formula  symmetry  theory  percentage change in lattice constant a for a volume change of 1%  Δc/c (%) per 1% ΔV/V
SmRh3Si2  P6/mmm  r²SCAN  0.38  0.24